DFT results

crystal & system & functional & remark & C_Q (e²qQ/h) of ¹⁷O [MHz] & asymmetry parameter of the nuclear quadrupole interaction \\
\hline
amorphous In-Ga oxide (In:Ga = 3:1) & O atom (neighbours In at 2.17 Å (which has 5 O), In at 2.19 Å (5 O), In at 2.26 Å (4 O), In at 2.32 Å (5 O); 2.41 Å from the defect) at an O vacancy (charge 0; the missing O was bonded to 3 In; nearest metals In at 1.6 Å, In at 1.8 Å, In at 2.3 Å, Ga at 3.6 Å and In at 3.8 Å) & HSE06 on r²SCAN geometries & such values missed their lab check; a learned potential made the glass & -3.78 & 0.33 \\